First-principles data

In the lab, FeV2O4 (Fd-3m) shows a saturation moment per atom of 0.151 μB (spinel, 4 K). Calculations on spinel FeV2O4 with r2SCAN0 yield a total magnetic moment per atom of 0.00 Bohr magnetons per atom.

With DD-RSH-CAM, we obtain for the Vac(F) defect in apatite-type strontium fluorovanadate an E_CBM - E(+/0) of 2.29 eV.

Calculations on Pd3IrTe8 (space group C2/m, monoclinic) with r2SCAN+rVV10 yield a V_zz at the Ir nucleus of 8.88 ×10²¹ V/m², an EFG asymmetry (Ir) of 0.32, a magnitude of the Ir quadrupole coupling constant of 175 MHz and an Ir NQR frequency ν_NQR (highest line) of 89.1 MHz.

Calculations on Ti8C5 (space group R-3m, rhombohedral) with r2SCAN yield a resistivity × MFP, worst axis of 209 ×10⁻¹⁶ Ω m².

With r2SCAN with HSE06 band edges, we obtain for Cl on O's site in RbSmO2 (space group R-3m) (in the growth that favours it most) (remark: further charges may be stable) a formation energy at the VBM for charge state +1 of -1.28 eV.

With r2SCAN with HSE06 band edges, we obtain for the K(Mg) defect in parascandolaite (potassium magnesium fluoride) (optimal growth conditions for forming the defect) (remark: further charges may be stable) a defect formation energy E^f for a mid-gap Fermi level of 0.34 eV.

With r2SCAN, we obtain for Sc4PtIn3 (space group P4/mmm, tetragonal) a maximum spin wave speed c_max of 27 km s⁻¹.

Calculations on CrPt9Sn2 (space group P4/mmm, tetragonal) with r2SCAN with spin–orbit coupling yield a Cr orbital moment for magnetization along the c axis of 0.138 μ_B and a m_orb(Cr) for M ∥ [110] of 0.128 μ_B.

With r2SCAN, we obtain for a random mixed crystal of Y1.25Gd0.75Ti2O7 (space group Fd-3m, cubic) a net spin moment m_s of 0.00 Bohr magnetons per atom.

Calculations on wurtzite manganese selenide with r2SCAN with spin–orbit coupling yield an orbital moment of Mn for a-axis magnetisation of 0.012 μ_B and a Mn orbital moment for magnetization along the c axis of 0.012 μ_B.

Calculations on TaVRhIr (space group I-4m2) with r2SCAN yield a V_zz at the Ta nucleus of -3.44 ×10²¹ V/m², an EFG asymmetry (Ta) of 0.30, a magnitude of the Ta quadrupole coupling constant of 264 MHz and a Ta NQR frequency ν_NQR (highest line) of 56.0 MHz.

Calculations on LiB6C (space group Amm2) with HSE06 with spin–orbit coupling yield an a-axis Seebeck coefficient α_a (undoped, T = 900 K) of -504 μV K⁻¹, an intrinsic S_bb(900 K) of -289 μV K⁻¹ and an undoped c-axis Seebeck coefficient at 900 K of -179 μV K⁻¹.

Calculations on TlLuTe2 (space group R-3m, rhombohedral) with r2SCAN with spin–orbit coupling (remark: The undoped crystal's own electrons and holes change the coefficient by 10 μV/K or more up to 10¹⁸ per cm³ at 900 K, and the second set's often at heavier doping and lower temperature too. Those values hang on the gap, and on giving electrons and holes the same relaxation time. r2SCAN usually makes a gap too narrow. HSE06 gives these bands a gap of 0.79 eV) yield a ratio of electrical conductivity to relaxation time at 300 K without doping of 1.6e-05 ×10¹⁸ per Ω m s.

With r2SCAN, we obtain for Bi5In2O12 (space group C2/m, monoclinic) a B_0 of 116 GPa.

With r2SCAN, we obtain for 193Ir Mössbauer spectroscopy of Li2PaIrO6 (space group R-3, rhombohedral) a Mössbauer quadrupole splitting of iridium of 3.15 mm/s, a V_zz at the Ir nucleus of 20.3 ×10²¹ V/m² and an EFG asymmetry (Ir) of 0.13.

With r2SCAN+rVV10 with HSE06 band edges, we obtain for Rh(001) on top of LiAlO2(100) a Schottky barrier Φ_n of 3.41 eV.

Calculations on BiTeCl/GaSe bilayer with HSE06 with a spin-orbit shift yield a theoretical E_g(GaSe) of 2.983 eV and a theoretical E_g(BiTeCl) of 1.337 eV.

With HSE06, we obtain for Cu2AuF8 (space group P-1, triclinic) a theoretical band-gap energy of 0.20 eV.

With r2SCAN, we obtain for 197Au Mössbauer spectroscopy of PtCu4Au (space group Immm, orthorhombic) a Mössbauer quadrupole splitting of gold of -2.94 mm/s, a V_zz at the Au nucleus of -27.7 ×10²¹ V/m² and an EFG asymmetry (Au) of 0.07.

With r2SCAN, we obtain for Ba2Sr6Ca (space group C2/m, monoclinic) a resistivity × MFP, worst axis of 540 ×10⁻¹⁶ Ω m² and a spin polarization P of the electric current of -43 %.

Calculations on KYHg2F8 (space group Pmmm, orthorhombic) with r2SCAN yield a V_zz at the Hg nucleus of 4.47 ×10²¹ V/m², an EFG asymmetry (Hg) of 0.89, a magnitude of the Hg quadrupole coupling constant of 41.8 MHz and a Hg NQR frequency ν_NQR (highest line) of 23.5 MHz.

With HSE06 with spin–orbit coupling, we obtain for conduction electrons in sodium octahydrotriborate (space group Pmn2_1, orthorhombic) a 900 K Seebeck coefficient when doped to 1e+18 carriers per cubic centimeter of -751 μV K⁻¹, a 900 K Seebeck coefficient when doped to 1e+19 carriers per cubic centimeter of -553 μV K⁻¹, a 900 K Seebeck coefficient when doped to 1e+20 carriers per cubic centimeter of -355 μV K⁻¹ and a 900 K Seebeck coefficient when doped to 1e+21 carriers per cubic centimeter of -165 μV K⁻¹.

Calculations on Na2HgNiF6 (space group P21/c) with r2SCAN+U yield a magnitude of the Hg quadrupole coupling constant of 109 MHz and a Hg NQR frequency ν_NQR (highest line) of 60.3 MHz.

Calculations on Ti3AuC (space group P2_1/m, monoclinic) with r2SCAN yield a V_zz at the Au nucleus of -17.1 ×10²¹ V/m², an EFG asymmetry (Au) of 0.49, a magnitude of the Au quadrupole coupling constant of 227 MHz and an Au NQR frequency ν_NQR (highest line) of 118 MHz.